First-principles data

HSE gives Sr2N2Cl in C2/c (biaxially strained by -3% in the (001) plane, cell otherwise fixed) a density of electronic states g(E) within roughly 0.2 eV on either side of the Fermi level of 0.117 states/eV per atom, a strain energy E_s of 12.79 meV atom⁻¹ and a mean in-plane stress (negative in compression) of -3.847 GPa.
DFT-LDA gives BaZn2AlSn in I4mm a density of electronic states g(E) within roughly 0.2 eV on either side of the Fermi level of 0.351 states/eV per atom.
HSE gives AgAl5 in P-3m1 a density of electronic states g(E) within roughly 0.2 eV on either side of the Fermi level of 0.318 states/eV per atom.
HSE12s predicts that PdPt in C2/m has a density of electronic states g(E) within roughly 0.2 eV on either side of the Fermi level of 1.219 states/eV per atom and a ⟨v_F⟩ of 3.872 10⁵ m/s.
HLE17 gives Cd4SSeTe2 in Pmm2 a density of electronic states g(E) within roughly 0.2 eV on either side of the Fermi level of 0.182 states/eV per atom.
HISS+SOC predicts that Zn3Al5 in Cmmm has a density of electronic states g(E) within roughly 0.2 eV on either side of the Fermi level of 0.269 states/eV per atom.
TPSS predicts that CaFe2Si2 in I4/mmm (under uniaxial strain of -1% in the [100] direction) has a density of electronic states g(E) within roughly 0.2 eV on either side of the Fermi level of 0.707 states/eV per atom, a spin polarisation near the Fermi level of -40.91 % and a highest spin magnetic moment among all atomic sites of 1.642 μB.
DFT-LDA predicts that W2MoC2Si in Cm has a density of electronic states g(E) within roughly 0.2 eV on either side of the Fermi level of 0.252 states/eV per atom.